Computed values

formula; case; method; remark; base-10 logarithm of the per-site net rate in s⁻¹ at 150 °C, assuming no competing reactions; base-10 logarithm of the per-site net rate in s⁻¹ at 250 °C, assuming no competing reactions; base-10 logarithm of the per-site net rate in s⁻¹ at 350 °C, assuming no competing reactions
amorphous SiO₂ film surface with an areal OH density of 4.1/nm²; "reaction Ru(tmm)(CO)3 → Ru(tmm)(CO)2* + CO (Ru(tmm)(CO)3 = tricarbonyl(trimethylenemethane)ruthenium) at a full inhibitor layer of butylphosphonic acid (bound by BuPO3H2 + OH* → PC4H10O3* + H2O; 3.4 per nm²), 1.45 nm² cell, gas at 10 Pa"; transition-state theory on ωB97M-V//r2SCAN+rVV10; "not checked against measurements; from a constrained structure, not a true saddle; one patch of a glass that a learned potential made; the final products' energy is unknown; the slab has a lower form; with estimated vibrations"; -33.2; -27.2; -23.1